Computed values

- Sr2CuSi (space group R3m, No. 160): PBEsol density of states within about 0.2 eV of the Fermi level 0.743 states/eV per atom, mean Fermi velocity 3.086 10⁵ m/s, shear modulus (Hill average) 12.81 GPa, Young's modulus (Hill average) 33.17 GPa, elastic constant C11 67.76 GPa, elastic constant C12 14.87 GPa
- Fe3Al2Si3 (space group P-1), Sb substituting for Si (6-fold site), 1 in 12: PBEsol substitution energy 1.9 eV